Relaxed structures from a DFT study of Si on P's site at the In core of the perfect 60° dislocation in InP (F-43m)

They can include metastable forms and reference structures, such as a clean host or a free molecule. Learned potentials proposed many of the starting structures, and made any amorphous part.

The defect in the dipole's cell (In288P287Si, charge +1, net moment 0.6 μB), relaxed in r2SCAN:
576
Lattice="19.6787 -20.5315 -0.9592 23.5939 20.5315 0.4259 0 0 16.707" pbc="T T T"
P 23.931 -3.844 -0.07
In 19.051 -2.972 -0.079
In 26.356 -2.997 -0.064
P 16.702 -3.877 0.028
P 21.713 -7.253 0.117
P 29.103 -7.199 0.132
In 24.124 -6.406 0.085
Si 31.594 -3.533 0.093
P 21.512 -17.534 0.212
In 23.967 -16.655 0.203
P 24.135 -14.09 0.223
In 26.581 -13.255 0.228
P 26.642 -10.674 0.189
In 21.782 -9.815 0.197
In 29.077 -9.794 0.214
In 16.91 -6.418 0.201
In 31.532 -6.171 0.187
P 11.421 -0.64 0.216
In 16.807 -16.682 0.271
P 16.952 -14.127 0.339
In 19.346 -13.24 0.263
P 19.381 -10.683 0.26
In 14.625 -9.855 0.396
P 14.553 -7.323 0.402
In 12.063 -3.09 0.436
In 34.162 -2.884 0.41
P 12.246 -10.717 0.537
In 9.828 -6.621 0.641
P 42.14 -0.465 0.586
In 37.481 0.437 0.618
P 35.041 -0.418 0.696
P 7.413 -7.334 0.768
P 9.804 -4.131 0.804
P 38.006 2.959 0.773
In 5.359 -2.931 0.935
In 33.445 4.058 0.944
In 35.856 7.296 0.893
P 33.439 6.566 1.008
P 6.037 -0.444 1.139
In 1.313 0.466 1.106
P 31.09 3.172 1.076
In 31.017 10.679 1.109
In 8.559 0.396 1.164
P 9.21 2.902 1.194
In 28.66 7.347 1.18
P 28.619 9.874 1.211
In 11.792 3.621 1.281
P 11.772 6.259 1.256
P 26.308 6.425 1.308
In 14.188 7.217 1.321
P 14.208 9.824 1.258
P 21.485 9.813 1.343
In 16.641 10.679 1.326
In 23.881 10.693 1.309
P 16.726 13.26 1.328
P 23.953 13.251 1.348
In 26.345 14.151 1.299
P 16.855 2.956 1.445
In 26.447 3.879 1.363
P 19.114 6.389 1.384
In 21.518 7.251 1.372
In 19.167 14.096 1.368
P 19.408 16.658 1.437
P 26.551 16.702 1.399
In 21.859 17.545 1.44
P 14.918 -0.546 1.473
P 24.104 2.956 1.473
In 19.265 3.826 1.475
In 17.267 0.41 1.63
P 22.158 -0.462 1.722
P 29.282 -0.405 1.736
In 24.53 0.422 1.711
P 20.275 -3.847 2.03
In 22.666 -2.99 1.993
In 31.414 0.825 2.004
P 27.66 -3.794 2.08
In 15.498 -2.997 2.097
In 30.119 -2.899 2.098
P 25.379 -7.241 2.186
In 20.492 -6.4 2.199
In 27.809 -6.372 2.192
In 20.351 -16.66 2.306
P 20.523 -14.101 2.346
In 22.94 -13.229 2.312
P 22.993 -10.664 2.287
P 30.281 -10.722 2.314
In 25.417 -9.813 2.268
P 18.11 -7.274 2.29
P 32.735 -7.176 2.3
P 17.935 -17.572 2.352
In 15.805 -13.241 2.437
In 18.192 -9.824 2.351
P 15.81 -10.7 2.473
In 13.365 -6.488 2.502
In 35.195 -6.377 2.453
P 13.219 -3.966 2.506
P 35.408 -3.8 2.498
In 11.05 -9.916 2.641
In 37.906 -2.999 2.573
P 11.017 -7.406 2.712
P 38.574 -0.488 2.702
In 41.015 0.428 2.682
In 34.05 0.665 2.804
In 6.286 -6.444 2.873
In 8.776 -3.172 2.918
In 36.942 3.913 2.873
P 6.378 -3.908 3.006
P 34.551 3.153 3.011
P 37.012 6.442 2.967
In 32.257 7.369 3.111
P 2.447 -0.426 3.192
In 4.911 0.47 3.223
In 29.917 4.038 3.175
P 32.219 9.883 3.182
P 9.522 -0.73 3.283
P 5.475 2.997 3.25
In 7.984 3.804 3.277
P 8.104 6.385 3.281
P 29.867 6.55 3.255
In 10.569 7.197 3.331
In 27.444 10.723 3.311
In 13.011 10.752 3.335
In 13.568 0.282 3.442
P 13.136 2.851 3.393
P 15.452 6.371 3.426
In 25.111 7.281 3.4
P 17.862 9.812 3.419
P 25.067 9.832 3.391
In 20.28 10.669 3.432
P 27.484 13.263 3.376
In 22.779 14.115 3.443
P 27.635 3.027 3.466
In 15.556 3.791 3.502
In 22.897 3.839 3.549
P 22.732 6.394 3.463
In 17.873 7.239 3.462
P 20.366 13.234 3.453
P 23.016 16.672 3.522
In 25.433 17.591 3.497
P 20.513 2.966 3.582
P 18.538 -0.455 3.76
P 25.748 -0.468 3.841
In 20.918 0.424 3.776
In 28.064 0.515 3.776
P 23.918 -3.845 4.114
In 19.051 -2.972 4.097
In 26.335 -2.99 4.119
P 16.702 -3.877 4.205
P 21.713 -7.254 4.294
P 29.097 -7.183 4.307
In 24.124 -6.406 4.26
P 31.577 -3.569 4.291
P 21.514 -17.532 4.389
In 16.801 -16.686 4.447
In 23.97 -16.652 4.38
P 24.138 -14.087 4.4
In 19.344 -13.242 4.439
In 26.585 -13.25 4.404
P 19.38 -10.684 4.436
P 26.647 -10.666 4.365
In 21.781 -9.816 4.373
In 29.085 -9.792 4.387
In 16.91 -6.418 4.377
In 31.533 -6.218 4.361
P 11.421 -0.638 4.395
P 16.95 -14.13 4.516
In 14.625 -9.855 4.572
P 14.553 -7.323 4.579
In 12.064 -3.089 4.613
In 34.197 -2.91 4.579
P 12.246 -10.717 4.714
In 9.828 -6.621 4.818
P 42.144 -0.465 4.765
In 37.461 0.426 4.791
P 7.413 -7.333 4.944
P 34.993 -0.421 4.866
P 37.998 2.95 4.949
P 9.805 -4.131 4.981
In 5.359 -2.931 5.111
In 33.447 4.057 5.12
In 35.857 7.297 5.069
P 33.44 6.565 5.184
P 6.037 -0.444 5.317
In 8.559 0.396 5.34
In 1.316 0.467 5.284
P 31.088 3.179 5.255
In 31.017 10.68 5.286
P 9.21 2.902 5.371
P 11.773 6.259 5.433
In 28.66 7.348 5.355
P 14.212 9.82 5.437
P 28.62 9.874 5.387
In 11.792 3.62 5.458
In 26.442 3.885 5.547
P 26.307 6.429 5.488
In 14.19 7.213 5.499
In 21.518 7.251 5.549
P 21.486 9.813 5.52
In 16.645 10.677 5.502
In 23.882 10.694 5.486
P 16.729 13.259 5.502
P 23.954 13.252 5.524
In 19.172 14.094 5.545
In 26.346 14.151 5.476
P 14.917 -0.547 5.649
P 16.855 2.957 5.622
P 19.114 6.389 5.56
P 19.413 16.657 5.616
P 26.551 16.702 5.575
In 21.863 17.546 5.618
P 24.102 2.96 5.653
In 19.264 3.826 5.651
In 17.266 0.41 5.807
P 22.153 -0.462 5.902
P 29.311 -0.425 5.893
In 24.522 0.426 5.893
P 20.27 -3.848 6.209
P 27.677 -3.8 6.243
In 22.659 -2.989 6.175
In 31.416 0.847 6.2
In 15.498 -2.997 6.274
In 30.13 -2.905 6.302
In 25.418 -9.814 6.445
P 25.377 -7.24 6.362
In 20.492 -6.401 6.375
In 27.806 -6.377 6.377
P 17.932 -17.572 6.528
In 20.349 -16.66 6.482
P 20.523 -14.101 6.523
In 22.94 -13.229 6.488
P 22.994 -10.664 6.463
P 30.28 -10.72 6.492
In 18.191 -9.824 6.528
P 18.109 -7.274 6.467
P 32.735 -7.165 6.482
In 15.804 -13.241 6.614
P 15.809 -10.701 6.65
In 35.206 -6.389 6.63
In 13.365 -6.488 6.679
P 13.218 -3.966 6.683
P 35.397 -3.811 6.683
In 37.909 -2.998 6.745
In 11.05 -9.917 6.818
P 11.017 -7.406 6.889
P 38.562 -0.487 6.876
In 41.009 0.428 6.856
In 6.287 -6.444 7.05
In 34.045 0.67 6.996
In 36.944 3.913 7.049
In 8.776 -3.172 7.094
P 37.012 6.442 7.143
P 6.379 -3.909 7.182
P 34.553 3.156 7.188
In 32.258 7.368 7.288
P 2.448 -0.426 7.37
In 4.912 0.471 7.401
P 5.475 2.997 7.427
In 29.915 4.042 7.355
P 29.866 6.553 7.432
P 32.219 9.882 7.358
P 9.523 -0.73 7.46
In 7.985 3.805 7.454
P 8.104 6.386 7.457
In 10.569 7.196 7.507
In 13.01 10.748 7.507
In 27.445 10.722 7.488
In 13.569 0.281 7.619
P 13.137 2.85 7.57
P 27.642 3.008 7.635
P 15.453 6.37 7.604
P 22.732 6.395 7.641
In 17.874 7.237 7.639
In 25.11 7.284 7.579
P 17.864 9.811 7.596
P 25.066 9.834 7.569
In 20.282 10.667 7.609
P 20.368 13.232 7.631
P 27.484 13.262 7.552
In 22.781 14.114 7.62
In 15.556 3.789 7.679
In 22.894 3.84 7.728
P 23.018 16.671 7.7
In 25.434 17.591 7.674
P 20.511 2.966 7.76
P 18.535 -0.456 7.937
In 28.079 0.492 7.947
P 25.755 -0.472 8.012
In 20.914 0.425 7.955
P 23.928 -3.845 8.286
In 19.047 -2.972 8.275
In 26.349 -2.993 8.297
In 24.124 -6.406 8.439
P 16.7 -3.878 8.382
P 26.645 -10.666 8.542
P 21.713 -7.254 8.471
P 29.094 -7.186 8.488
In 31.527 -6.226 8.547
P 31.579 -3.571 8.451
P 21.512 -17.533 8.566
In 16.801 -16.686 8.625
In 23.968 -16.653 8.557
P 24.137 -14.087 8.577
In 26.584 -13.251 8.581
In 19.344 -13.242 8.616
P 19.381 -10.684 8.613
In 21.782 -9.815 8.55
In 29.084 -9.797 8.568
In 16.909 -6.419 8.554
P 11.422 -0.639 8.571
P 16.95 -14.13 8.693
In 14.625 -9.856 8.749
P 14.553 -7.324 8.755
In 12.064 -3.089 8.79
In 34.204 -2.903 8.765
P 12.245 -10.717 8.891
P 42.137 -0.465 8.94
In 9.828 -6.621 8.995
P 34.995 -0.419 9.049
In 37.464 0.427 8.972
P 7.413 -7.334 9.121
P 37.998 2.951 9.126
P 9.805 -4.131 9.158
In 35.857 7.296 9.246
In 5.361 -2.931 9.287
In 33.447 4.058 9.298
P 31.088 3.181 9.432
P 33.44 6.566 9.361
P 6.039 -0.444 9.493
In 8.561 0.397 9.517
In 1.312 0.467 9.46
P 9.21 2.903 9.548
In 28.659 7.347 9.534
In 31.017 10.679 9.462
In 11.792 3.62 9.635
P 11.773 6.26 9.61
P 14.211 9.824 9.611
P 28.619 9.874 9.565
In 26.447 3.877 9.716
P 19.114 6.388 9.737
P 26.308 6.423 9.661
In 14.189 7.214 9.675
In 21.518 7.25 9.726
P 21.487 9.812 9.697
In 16.646 10.673 9.679
In 23.883 10.693 9.664
P 16.731 13.255 9.682
P 23.955 13.25 9.701
In 19.174 14.092 9.722
In 26.347 14.151 9.652
P 14.917 -0.547 9.827
P 16.855 2.954 9.799
P 24.104 2.957 9.826
In 19.264 3.825 9.83
P 19.408 16.656 9.791
P 26.554 16.701 9.751
In 21.861 17.545 9.794
In 17.266 0.409 9.985
P 22.155 -0.462 10.075
P 29.312 -0.426 10.072
In 24.527 0.422 10.067
In 22.662 -2.99 10.348
P 20.272 -3.848 10.383
P 27.678 -3.801 10.421
In 31.416 0.848 10.375
P 25.377 -7.24 10.541
In 15.497 -2.998 10.452
In 30.131 -2.904 10.478
P 22.993 -10.664 10.641
In 25.418 -9.814 10.624
P 18.109 -7.274 10.643
In 20.492 -6.401 10.552
In 27.806 -6.378 10.563
P 17.931 -17.573 10.705
In 20.349 -16.66 10.659
P 20.522 -14.101 10.7
In 22.94 -13.229 10.665
P 30.279 -10.72 10.671
In 18.191 -9.824 10.705
P 32.734 -7.164 10.661
In 15.804 -13.241 10.791
P 15.809 -10.701 10.826
In 35.205 -6.391 10.809
In 13.365 -6.489 10.856
P 13.218 -3.967 10.86
P 35.396 -3.812 10.863
In 37.908 -2.999 10.925
In 11.05 -9.917 10.995
In 41.008 0.427 11.034
P 11.017 -7.407 11.066
P 38.559 -0.487 11.056
In 6.286 -6.445 11.227
In 34.041 0.671 11.181
In 36.945 3.913 11.227
In 8.775 -3.173 11.271
P 37.012 6.442 11.32
P 6.378 -3.909 11.359
P 34.553 3.156 11.365
P 2.448 -0.427 11.544
In 29.918 4.041 11.537
In 32.258 7.368 11.465
P 32.219 9.883 11.535
P 9.522 -0.731 11.637
In 4.912 0.47 11.576
P 5.475 2.997 11.604
In 7.985 3.804 11.63
P 8.104 6.386 11.634
P 29.866 6.552 11.609
P 13.136 2.849 11.747
In 10.569 7.195 11.685
P 25.067 9.83 11.745
In 13.009 10.748 11.685
In 27.444 10.722 11.665
P 27.484 13.262 11.729
In 13.569 0.281 11.796
P 27.64 3.014 11.809
P 15.453 6.368 11.777
P 22.732 6.393 11.817
In 17.874 7.236 11.816
In 25.112 7.279 11.754
P 17.864 9.809 11.773
In 20.282 10.666 11.786
P 20.369 13.231 11.807
In 22.781 14.114 11.797
In 25.436 17.59 11.848
P 20.513 2.965 11.936
In 15.556 3.787 11.855
In 22.897 3.838 11.903
P 23.02 16.671 11.873
P 18.538 -0.456 12.114
In 20.918 0.423 12.131
In 28.075 0.503 12.126
P 25.754 -0.472 12.184
P 23.924 -3.845 12.458
In 19.051 -2.973 12.452
In 26.345 -2.995 12.478
P 21.713 -7.254 12.647
In 24.123 -6.406 12.618
P 16.702 -3.878 12.559
P 31.567 -3.566 12.61
P 21.513 -17.533 12.742
In 23.969 -16.653 12.733
P 26.646 -10.667 12.72
In 21.781 -9.816 12.727
In 29.084 -9.795 12.749
P 29.095 -7.185 12.669
In 16.91 -6.419 12.731
In 31.529 -6.218 12.733
P 11.421 -0.64 12.747
In 16.8 -16.687 12.803
P 24.137 -14.088 12.753
In 26.584 -13.251 12.759
In 19.343 -13.243 12.793
P 19.38 -10.684 12.79
P 16.949 -14.13 12.87
In 14.625 -9.856 12.926
P 14.553 -7.323 12.932
In 12.063 -3.09 12.967
In 34.196 -2.913 12.953
P 12.246 -10.717 13.067
P 42.143 -0.466 13.114
In 9.828 -6.622 13.171
P 34.989 -0.422 13.231
In 37.458 0.426 13.155
P 7.413 -7.334 13.298
P 9.804 -4.132 13.335
P 37.997 2.95 13.304
In 35.857 7.296 13.423
In 5.359 -2.932 13.465
In 33.447 4.058 13.476
P 33.44 6.566 13.537
In 1.316 0.467 13.635
P 31.093 3.172 13.61
In 31.017 10.679 13.64
P 6.037 -0.445 13.669
In 8.559 0.396 13.694
P 9.209 2.901 13.724
In 28.659 7.348 13.711
P 28.619 9.874 13.741
In 11.791 3.619 13.812
P 11.772 6.257 13.786
P 26.308 6.422 13.838
In 14.19 7.21 13.849
P 14.213 9.816 13.783
In 23.882 10.692 13.84
In 26.345 14.151 13.83
In 26.448 3.876 13.895
P 19.114 6.388 13.914
In 21.518 7.25 13.903
P 21.486 9.812 13.874
In 16.644 10.674 13.855
P 16.73 13.255 13.86
P 23.954 13.25 13.878
In 19.173 14.093 13.897
P 26.551 16.701 13.929
P 14.918 -0.547 14.004
P 16.855 2.956 13.976
P 24.104 2.956 14.003
In 19.265 3.825 14.006
P 19.418 16.655 13.962
In 21.866 17.544 13.967
P 29.301 -0.415 14.234
In 17.267 0.41 14.161
In 24.53 0.421 14.242
P 22.158 -0.463 14.252
In 22.665 -2.991 14.525
P 20.275 -3.848 14.56
P 27.681 -3.791 14.582
In 15.498 -2.997 14.628
In 31.413 0.838 14.572
P 25.379 -7.24 14.716
In 20.492 -6.4 14.729
In 27.809 -6.368 14.745
In 30.147 -2.881 14.684
In 20.35 -16.66 14.835
In 22.94 -13.229 14.842
P 22.993 -10.664 14.817
P 30.28 -10.724 14.848
In 25.417 -9.813 14.802
P 18.109 -7.274 14.82
P 32.735 -7.183 14.836
P 17.934 -17.573 14.881
P 20.523 -14.101 14.876
In 18.192 -9.824 14.882
In 15.805 -13.241 14.968
P 15.81 -10.7 15.003
In 13.365 -6.488 15.033
In 35.197 -6.38 14.983
P 13.219 -3.966 15.037
P 35.415 -3.805 15.044
In 37.911 -3.002 15.092
In 11.05 -9.917 15.172
P 11.017 -7.407 15.243
P 38.573 -0.49 15.229
In 41.014 0.427 15.207
In 6.285 -6.444 15.404
In 8.775 -3.173 15.448
In 34.048 0.668 15.373
In 36.945 3.914 15.405
P 6.377 -3.909 15.536
P 34.553 3.157 15.542
P 37.013 6.443 15.497
In 32.257 7.368 15.642
P 2.447 -0.427 15.722
In 29.919 4.04 15.708
P 32.219 9.882 15.712
P 9.521 -0.731 15.813
In 4.911 0.469 15.753
P 5.474 2.996 15.78
In 7.984 3.803 15.807
P 8.103 6.383 15.811
P 29.866 6.551 15.785
In 27.444 10.723 15.842
P 13.136 2.85 15.924
In 10.568 7.195 15.861
In 25.111 7.28 15.93
P 25.066 9.831 15.922
In 13.011 10.746 15.854
P 27.483 13.262 15.906
In 13.568 0.281 15.973
P 27.641 3.012 15.988
In 15.556 3.79 16.033
P 15.451 6.37 15.956
P 22.733 6.393 15.994
In 17.873 7.238 15.993
P 17.861 9.811 15.951
In 20.279 10.668 15.963
P 20.366 13.233 15.985
In 22.779 14.114 15.974
In 25.433 17.59 16.027
P 20.514 2.965 16.113
In 22.897 3.838 16.079
P 23.016 16.671 16.052
P 18.538 -0.455 16.291
In 20.919 0.423 16.307
In 28.079 0.497 16.302
P 25.755 -0.474 16.362
